First-principles data

[r2SCAN] trigonal BaY2S3 (space group P-3m1), (10-10) face, film thickness 13.8 Å: average nearest-neighbor distance = 2.746 Å, film thickness measured between the outermost atomic centers = 12.62 Å, shortest interatomic contact = 2.556 Å
[HSE06] Be5Zn5S8Te2 (space group Cm): computed max. energy gap near E_F = 1.963 eV, computed highest occupied to lowest unoccupied eigenvalue gap = 1.963 eV
[r2SCAN] orthorhombic AgCu2GaS4 (space group Pmn2_1), (110) face, film thickness 9.7 Å: E_surf = 0.36 J m⁻²
[LAK] Ag2SiSe3 (space group Cmc21), (100) surface, 12.0 Å film: computed min. direct gap = 1.872 eV
[r2SCAN] orthorhombic Pb6Sn2Se3Te5 (space group Amm2), Se_Pb^0 defect (next to 5 Se and 1 Te), 32-atom simulation cell: average nearest-neighbor outward relaxation at the defect site = 0.118 Å, maximum atomic displacement in the host lattice = 0.198 Å
[HSE06] D019 Ti3Sn, Cd_Sn defect, 1 out of 6 (remark: doubtful: it includes the strain energy of another functional's geometry): ΔE_sub = 1.38 eV
[PBEsol+DMFT] tetragonal Nb2Ru (space group I4/mmm), (001) face, film thickness 4.8 Å: largest long-lived d-shell local moment in the paramagnetic state = 0.209 μ_B, maximum equal-time d-shell moment = 1.785 μ_B, effective mass enhancement = 1.192
[mTASK] FePtNi2 (space group I-4m2): magnetization M = 1.33 μ_B/atom
[LDA] monoclinic CsBiO2 (space group C2/c), V_O^0 defect, 32-atom simulation cell: computed highest occupied to lowest unoccupied eigenvalue gap = 0.990 eV
[HLE17] InAlS2 (space group C2/m), (110) surface, 10.1 Å film: valence band maximum below the vacuum level = 6.20 eV
[HSE06] Ba2MgAs2 (space group Cmc21), (100) surface, 4.5 Å film: computed E_gap = 1.50 eV
[r2SCAN] K2PtCl6-type rubidium hafnium chloride, Ta_Hf defect, 1 out of 4: unit-cell parameter a = 10.17 Å, ⟨d_NN⟩ (dopant site, 6-fold coordination) = 2.412 Å, relative variation of the volume per atom = -0.656 %
[HSE12s] monoclinic Y2Sc2AlN5 (space group C2/m): computed min. direct gap = 2.367 eV
[PBEsol] triclinic TaNbAsP (space group P1), Ti_Nb defect (next to 2 As and 4 P), 1 out of 12: ΔE_sub = -0.20 eV
[rev-vdW-DF2] tetragonal SrCd2Ge2 (space group I4/mmm), (100) face, film thickness 6.7 Å: electronic density of states near the Fermi level (within about 0.2 eV) = 0.449 states/eV per atom
[LDA] RbAgS3, (001)-oriented film, thickness t ≈ 10 Å (ordered-cell indices), Te substitution at the outermost S sites: computed E_gap = 1.26 eV